First-principles data

According to rMGGAC, Al3P2As [Imm2] has a calculated lowest direct band-gap energy E$_{dir}$ of 2.304 eV.
According to HSE06 hybrid DFT, Fr$_{2}$BaCl$_{4}$ [I4/mmm, #139] (on the lattice of Fr2PbCl4) has a calculated VBM–CBM gap of 5.8 eV.
According to r2SCAN meta-GGA, Nb$_{2}$Ru [P-3m1, #164] has a mean atomic volume of 16 Å^3/atom.
According to PET-MAD-S 1.6+D3(BJ) (machine-learned potential), ordered ZnS$_{0.25}$Se$_{0.75}$ [I-42m, #121] (+2% uniaxial strain along [001], other dimensions held) has a strain energy per atom of 2.521 meV per atom and an applied uniaxial stress (σ > 0 for tension) of 1.837 GPa.
According to r2SCAN meta-GGA, In$_{2}$SnBi$_{2}$ [C2/m, #12] has a mean atomic volume of 30 Å^3/atom.
According to GGA-PBEsol, ordered Ge$_{0.5}$Si$_{0.5}$O$_{2}$ [Cmmm, #65] (+1.6% biaxial strain in the (010) plane) has a strain energy per atom of 10.04 meV per atom and an average in-plane stress (tensile positive) of 11.42 GPa.
According to mBEEF, TiSi4C5 [I-4m2] has a formation energy of -0.3 eV atom⁻¹.
According to HSE06 hybrid DFT, La$_{2}$Ir$_{2}$Ni [Immm, #71] (+4.5% biaxial strain in the (001) plane) has a density of electronic states g(E) within roughly 0.2 eV on either side of the Fermi level of 0.400 states/eV per atom, a strain energy per atom of 53.14 meV per atom and an average in-plane stress (tensile positive) of 8.325 GPa.
At the PET-OMat-S (machine-learned potential) level, Sc$_{2}$InAlN$_{4}$ [R3m, #160] (remark: without LO-TO splitting) shows a highest-frequency Γ mode without LO–TO splitting of 661 cm⁻¹.
According to WC, RbSnInBr$_{6}$ [P312, #149] has a mean atomic volume of 39 Å^3/atom.
At the DD-r2SCANH level, B4 MgSe (+3.6% biaxial strain in the (11-20) plane) shows a calculated lowest direct band-gap energy E$_{dir}$ of 4.084 eV. Measurements on unstrained MgSe (zincblende, F-43m) find a band gap of 4.0 eV.
According to GGA-PBEsol, Si3CSn2 [Imm2] (+1.5% biaxial strain in the (100) plane, other dimensions held) has a lowest zone-centre optic mode frequency (negative when imaginary) of 62.37 cm⁻¹.